DFT results

When Cu<sub>2</sub>CaBaSi<sub>2</sub> (P-3m1) is calculated with LDA (remark: doubtful: it includes the strain energy of another functional's geometry), the formation energy is -0.3 eV per atom. We ran PET-OMAD-S (machine-learned potential) on AlAu<sub>4</sub>Ag<sub>4</sub> (Cm) and found that its transverse speed of sound in a polycrystal is 1.501 km/s and its elastic Debye temperature is 198.2 K. We ran GGA-PBEsol on Zn<sub>2</sub>Au<sub>3</sub>Cu<sub>3</sub>Ba<sub>8</sub> (Fmm2) and found that its mean distance from Cu to its 2 nearest neighbours is 2.648 Å. We ran GGA-PBEsol on the (0 0 1) surface of SnLa<sub>2</sub>BaO<sub>6</sub> (P2<sub>1</sub>/c) (17.4 Å film) and found that its calculated band gap is 2.8 eV. We ran HISS on Pt<sub>2</sub>Ca (P6<sub>3</sub>/mmc) and found that its density of states within about 0.4 eV of the Fermi level is 0.342 states/eV per atom. When a neutral In vacancy (site 3 of 3) in Al<sub>5</sub>In<sub>3</sub>N<sub>8</sub> (Cm) (48-atom cell) is calculated with AM05, the net spin moment of the cell is 3 μB and the largest spin moment on one atom is 0.445 μB. When the (0001) surface of Sn<sub>3</sub>Ni (P6<sub>3</sub>/m) (7.9 Å film) is calculated with r²SCAN (remark: doubtful), the density of states within about 0.2 eV of the Fermi level is 0.543 states/eV per atom. When the (0 0 1) surface of Zr<sub>2</sub>O (P4<sub>2</sub>/mnm) (9.8 Å film) is calculated with HSE, the work function is 3.2 eV.